Simulation summary

| Crystal | Space group | Case | Functional | Remark | Result |
|---|---|---|---|---|---|
| monoclinic hafnium oxide | - | interstitial O paired with a W substitutional on Hf (O_i–W_Hf), charge -1, spin 1/2, about C1 symmetry, nucleus: W with 8 O at 1.96 to 2.33 Å, part of the defect and with the most spin | DD-PBE0 on HSE06 geometries | transition-metal guests' couplings missed their lab check; much of the isotropic part may be the PAW potential's error; the PAW potential made test molecules' isotropic parts too large; the orbital term is left out, and may be large; the isotropic part lacks core polarization | A_iso(¹⁸³W) -182 MHz |
| vapor-phase conversion of Ni(CO)3 into NiCl2(CO)3 via Cl2 oxidative addition | - | - | ωB97X-D3(BJ) | - | 298 K reaction entropy at 1 bar -99.3 J/(mol K); vibrational zero-point term in ΔrH -2.1 kJ/mol |
| amorphous InGaZnO4 after 0.9 per nm² O-to-2 Br replacements on the bare surface | - | recoil ejection of ZnBr from the surface, kick along the outward normal to the group ZnBr as a whole with ligands that it shared with its neighbours, which has 2 Zn-O, 1 Zn-Br and 1 Br-Zn bonds to the surface and whose Zn lies 1.53 Å below the highest atom, 1.16 nm² cell at 0 K, one trajectory after a recoil of 12.58 eV | r2SCAN molecular dynamics | a learned potential made the glass | change in ZnBr height from 0 to 14.11 fs 0.570 Å; change in ZnBr height from 0 to 25.51 fs 1.01 Å; change in ZnBr height from 0 to 39.84 fs 1.54 Å; change in ZnBr height from 0 to 55.27 fs 2.07 Å; change in ZnBr height from 0 to 71.54 fs 2.58 Å; change in ZnBr height from 0 to 88.47 fs 3.06 Å |
| dissociation of adsorbed Si2H6 into 2 adsorbed SiH3 on the Si-terminated TaSi2(10-12) surface precovered with 9.2 Cl per nm² | - | 1.53 nm² cell | RPBE//rev-vdW-DF2 | the surface itself rearranges; the layer rearranges into a lower form than its reference; it may split as it lands; the layer has a lower arrangement that the search missed; counts from the reactant's rearranged layer; the top may be too high, as its layer is in a higher form than the reactant's; may include a further rebuilding of the surface; the layer is metastable; only an estimate, as no saddle converged; the reactant is unbound in this method, so this means little | barrier height from the adsorbed reactant to the transition state 3.73 eV |
| Zn2SnO4 (P4122) doped with W on 6.25% of the Sn sites (7.7×10²⁰ cm⁻³) | - | periodic array of neutral dopants, at the undoped r2SCAN lattice, no spin-orbit coupling | r2SCAN meta-GGA | not checked against measurements; dopant states pin the Fermi level, so the carrier count is an estimate | net magnetic moment per dopant 1.02 μB; spin magnetic moment at the W site 0.77 μB; magnetic moment on the nearest neighbors of W 0.05 μB |
| Al(CH3)2Cl adsorbed on Al-terminated RuAl(100) precovered with 2.5 (EtCp) per nm² | - | 1.61 nm² cell | rev-vdW-DF2 | the search may have missed a lower arrangement of the layer | total net Bader charge summed over the adsorbate atoms -0.38 e; adsorbate-induced work function change 0.17 eV; highest harmonic vibrational frequency of the adsorbate 3049 1/cm |
| surface reaction WOF4* → WF4* + O* on silicon-terminated tetragonal WSi2(112) precovered with 3.2 N(CH3)2/nm² | - | 1.24 nm² cell | harmonic transition-state theory on r2SCAN+rVV10//rev-vdW-DF2 | the same calculation in rev-vdW-DF2 missed its lab check on clean surfaces' barriers; the barrier may be too high, as the path starts above the reactants' lowest state; the surface itself rearranges; a lower path, on which other bonds change too, may exist; any barrier to entering the layer is left out; only an estimate, as no saddle converged; may be too fast, as any rise to the separated fragments isn't counted; further bonds break past the saddle | common logarithm of the reaction probability per surface collision from the gas phase at 300 °C, layer blocking not included -3.9 |
| zirconium silicate | I4_1/amd, #141 | H at an interstitial site paired with H at an interstitial site (H_i–H_i), charge +1, spin 1/2, about C1 symmetry, nucleus: O with 1 Si at 1.62 Å and 2 Zr at 2.22 to 2.25 Å, 2.25 Å from the atom with the most spin | DD-PBE0 on HSE06 geometries | this charge is never the stable one | isotropic ¹⁷O hyperfine constant A_iso 4.94 MHz; ¹⁷O anisotropic HFCC A_aniso (A∥ = A_iso + 2A_aniso) -1.79 MHz; eQV_zz/h at the ¹⁷O nucleus 2.97 MHz; atomic spin population (Voronoi partitioning) 0.033 electrons |
| near-interface C dangling bond with three Si neighbours in SiO2 on the polar 4H-SiC surfaces | - | 0.8 Å into the 4H-SiC from interface 2, the C face, (000-1), of 4H-SiC against SiO2, total charge 0, reaction: C• + H2S → C-SH + H | LC-ωPBE | one path at one site in one model; the bonds that change differ from those named; not checked against measurements | forward barrier height 2.27 eV |
| pristine GaAs(001) c(4×4)β | - | reaction Sb2(g) → Sb2* (adsorption of a growth species), 1.28 nm² cell | r2SCAN+rVV10 | not checked against measurements; a bond of the slab itself opens; includes a rearrangement of the surface | adsorption energy (negative values indicate binding) -1.98 eV |
| hydrolysis of the Si–H bond of the silicon cluster model SiH(SiH3)F-H in water | - | 3 further explicit waters, in pure water, associative path | ωB97M-V/C-PCM//B3LYP-D4 | this method missed its lab check; the change with temperature is unreliable | log10 of the Eyring rate constant per bond (s⁻¹) in pure water at 80 °C 0.0; log10 of the Eyring rate constant per bond (s⁻¹) in pure water at 160 °C 1.1 |
| amorphous gallium zinc oxide with an atomic Ga:Zn ratio of 5:1 | - | O atom (bonded to 3 Ga at 1.85 to 2.02 Å), defect-free, quenched sample 8 | r2SCAN with semicore states | such values missed their lab check; a learned potential made the glass | ¹⁷O quadrupolar coupling constant C_Q 4.62 MHz |
| interfacial Pb in the Cu(111)/Si3N4(0001) coincidence interface (beta polymorph of Si3N4) | - | one solute atom per 0.50 nm², matched at 9:1 surface cells, rotated by 0°, Si3N4 strained by -0.3% and -0.3% | RPBE | not checked against measurements; an idealized interface, with no sites tried inside the Si3N4 | ΔE_seg for the most stable segregation site, bulk Cu substitutional reference (negative = attractive) -0.82 eV |
| a-In–Ga–Zn–O with cation ratio In:Ga:Zn = 3:2:1 | - | Zn atom (bonded to 4 O; 3.49 Å from the defect) at interstitial H (charge +1; as a hydroxyl; nearest metals Ga at 2.4 Å, Zn at 2.5 Å, Ga at 2.8 Å, Zn at 2.9 Å and Ga at 3.1 Å) | r2SCAN meta-GGA | such values missed their lab check; a learned potential made the glass | electric quadrupole interaction constant C_Q(⁶⁷Zn) -19.2 MHz; asymmetry ηQ of the quadrupole coupling tensor 0.56 |
| cubic boron nitride | - | Ni substitutional on B (Ni_B), charge -1, spin 1, about Cs symmetry, nucleus: Ni with 4 N at 1.81 to 1.82 Å, part of the defect and with the most spin | HSE06 hybrid DFT | transition-metal guests' couplings missed their lab check; much of the isotropic part may be the PAW potential's error; the orbital term is left out, and may be large | nickel-61 hyperfine coupling tensor eigenvalue closest to zero 14.1 MHz; ⁶¹Ni A-tensor principal value (middle by magnitude) 28.8 MHz; largest-magnitude principal value of the ⁶¹Ni hyperfine tensor 82.8 MHz; core spin-polarization part of the ⁶¹Ni Fermi contact interaction 68.4 MHz |
| a-In–Ga–Zn–O with cation ratio In:Ga:Zn = 1:1:2 | - | O atom (bonded to 2 Ga and 1 Zn; 1.82 Å from the defect) at interstitial H (charge -1; as a hydroxyl; nearest metals Zn at 2.5 Å, Ga at 2.5 Å, Zn at 2.6 Å, Ga at 2.7 Å and Zn at 2.8 Å) | r2SCAN meta-GGA | not checked against measurements; a learned potential made the glass; metals trap two of the electrons, and in HSE06 such forms are almost never as stable as charge +1; includes a lasting rearrangement of the glass; without the cell's charged background, about 0.2 eV higher per unit of positive charge; with the core hole its sign may differ | initial-state O 1s binding energy relative to the average for oxygen in the defect-free film 0.05 eV; initial-state O 1s core-level binding energy shift relative to the same atom in the defect-free structure 0.22 eV |
| a-In–Ga–Zn–O with cation ratio In:Ga:Zn = 5:1:6 | - | Zn atom (bonded to 5 O; to 6 O without the defect; 2.96 Å from the defect) at an O vacancy with one H 3.3 Å away (charge -1; as H on metal; the missing O was bonded to 2 In and 2 Zn; the metals nearest to the vacant site are In at 1.6 Å, Zn at 1.8 Å, Zn at 2.0 Å, Zn at 2.3 Å and Zn at 3.6 Å) | r2SCAN meta-GGA | not checked against measurements; a learned potential made the glass; it may ionize in a larger cell; metals trap two of the electrons, and in HSE06 such forms are almost never as stable as charge +1; without the cell's charged background, about 0.2 eV higher per unit of positive charge; with the core hole its sign may differ | initial-state Zn 1s binding energy relative to the average for zinc in the defect-free film -0.18 eV; initial-state Zn 1s core-level binding energy shift relative to the same atom in the defect-free structure 0.07 eV |
| amorphous In-Ga oxide (In:Ga = 2:1) | - | O atom (bonded to 2 In and 1 Ga at 1.85 to 2.23 Å), defect-free, quenched sample 5 | r2SCAN with semicore states | such values missed their lab check; a learned potential made the glass | ¹⁷O quadrupolar coupling constant C_Q 3.33 MHz |
| silicon (100) surface in the 2×1 reconstruction with one fluorine atom bonded to each dimer atom | - | surface Si atom (bonded to 3 Si, and to Si of the adsorbate; 1.5 Å below the adsorbate-free surface's top heavy atom) beside reacted Si2H6 (split into H4Si (with no bond to the surface) and FH2Si (with F from the slab, on Si)), coverage 0.85 per nm² | r2SCAN+rVV10 | other products may be lower | min. Si-Si bond distance 2.36 Å; longest Si–Si bond length 2.41 Å; Si–Si bond length to the adsorbate 2.35 Å |
| reaction Cu(iPr-amd)* → Cu(CH3CH(CH3)NC(CH2)NCH(CH3)CH3)* + H* on Al/Cu-terminated η2-CuAl(001) (axes b < c < a) | - | iPr-amd: N,N'-diisopropylacetamidinate | optB88-vdW//rev-vdW-DF2 | this method puts whole depositions too far uphill | ΔE_rxn (species adsorbed separately) 0.04 eV |
| Ga dangling bond (backed by two As and one O) with added SH near the interface of Al2O3 on cation-terminated In0.5Ga0.5As(001) | - | 0.3 Å into the In0.5Ga0.5As from interface 2, the lower cation-terminated (001) face of In0.5Ga0.5As against Al2O3 | HISS | one site in one model; one charge is only metastable; a lower structure may be missing; the passivant also bonds to other atoms; the same calculation in HSE06 missed its lab check | 0/-1 CTL relative to the In0.5Ga0.5As VBM 1.40 eV; -1/-2 CTL relative to the In0.5Ga0.5As VBM 1.63 eV |
| cubic yttrium oxide | - | H at an interstitial site paired with a Hf substitutional on Y (H_i–Hf_Y), charge -1, spin 1/2, on the Y site with 6 O at a mean 2.28 Å, about C1 symmetry, nucleus: Hf with 6 O at 2.06 to 2.14 Å, part of the defect, 3.52 Å from the atom with the most spin | HSE06 hybrid DFT | hardly checked against measurements for such a metal; the isotropic part lacks core polarization | hafnium-177 hyperfine interaction tensor eigenvalue closest to zero 13.2 MHz; principal component of A(¹⁷⁷Hf) with the second-largest magnitude 13.3 MHz; ¹⁷⁷Hf principal hyperfine coupling constant (largest in magnitude) 13.8 MHz |
| SiH2Cl2 on Ni/Si-terminated NiSi(111) with 2.6 preadsorbed PF3 per nm² | - | 1.16 nm² cell | rev-vdW-DF2 | - | d_max(Cl-Si) within the adsorbate 2.06 Å; d_max(Si-H) within the adsorbate 1.49 Å |
| O₂Ge≡Ge• centre near the GeO2/Ge(001) interface, model 2 | - | 1.1 Å into the amorphous GeO2 from interface 1, total charge 0, reaction: Ge-H + H2O → Ge-OH + H2 | RPBE | one path at one site in one model; an end point may not be fully relaxed; not checked against measurements | forward barrier height 1.64 eV; activation energy for the reverse reaction, Ea,r 1.25 eV; reaction energy 0.39 eV |
| amorphous indium zinc oxide with an atomic In:Zn ratio of 1:3 | - | In atom (bonded to 5 O at 2.11 to 2.20 Å), defect-free, quenched sample 6 | r2SCAN with semicore states | such values missed their lab check, which had only other elements; a learned potential made the glass | nuclear quadrupole interaction constant C_Q(¹¹⁵In) 194 MHz |
| gas-phase dissociation Co(CO)(NO)(NCMe) → Co(NO)(NCMe) + CO | - | NCMe: acetonitrile | CCSD(T)//ωB97X-D3(BJ) | not checked against measurements; some of this molecule's thresholds have a large triples correction | bond dissociation energy (BDE) at 0 K 1.38 eV |
| Ti2AlN | P63/mmc | Sc migration by the vacancy mechanism, on Al's site, paired with a vacancy of Al | RPBE on r2SCAN geometries | not checked against measurements; an upper bound; activation energies built on it missed their lab check | migration barrier within the (001) plane 0.73 eV; E_saddle,max (solute hops) − E_min (solute–vacancy pair) 0.40 eV |
| Al3 As4 In1 | P-43m, #215 | C at an interstitial site (C_i), an ordered alloy | r2SCAN meta-GGA | - | shortest C–Al bond length, q = +1 1.88 Å; shortest C–As bond length, q = 0 1.93 Å; shortest C–Al bond length, q = -1 1.91 Å; shortest C–Al bond length, q = -2 1.93 Å |
| a-In–Ga–Zn–O with cation ratio In:Ga:Zn = 2:3:1 | - | O atom (bonded to 2 Ga and 1 Zn; 3.69 Å from the defect) at an O vacancy holding one H (charge -1; as H on metal; the missing O was bonded to 1 In, 2 Ga and 1 Zn; nearest metals Ga at 1.6 Å, Ga at 1.8 Å, Zn at 2.5 Å, In at 2.8 Å and Ga at 3.3 Å) | r2SCAN meta-GGA | such values missed their lab check; a learned potential made the glass; metals trap two of the electrons, and in HSE06 such forms are almost never as stable as charge +1; the sign means little, as η is near 1 | ¹⁷O quadrupolar coupling constant C_Q -5.12 MHz; asymmetry ηQ of the quadrupole coupling tensor 0.94 |
| B-niobium pentoxide | C2/c, #15 | F at an interstitial site (F_i), with the pure elements as reservoirs | HSE06 hybrid DFT | a lower state may be missing; not checked against measurements | defect formation energy ΔHD,q (q = -1, EF = EV) 2.34 eV |
| hexagonal gallium nitride | - | Zn substitutional on Ga paired with a Fe substitutional on Ga (Zn_Ga–Fe_Ga), charge -1, spin 5/2, about Cs symmetry, nucleus: Zn with 4 N at 2.02 to 2.03 Å, part of the defect, 3.17 Å from the atom with the most spin | r2SCAN on HSE06 geometries | the isotropic part lacks core polarization | isotropic hyperfine coupling constant of ⁶⁷Zn 1.00 MHz; ⁶⁷Zn anisotropic hyperfine constant b (A∥ = a + 2b) 0.40 MHz |
| bare ZrN(100) surface | - | ordered monolayer of the amine C12H27N (R-NH2 → RNH2*, R = dodecyl), 4.77 molecules per nm², 1 per cell | optB88-vdW on rev-vdW-DF2 geometries | not checked against measurements; noisy by about 0.05 eV | work function of the surface without the monolayer 2.71 eV |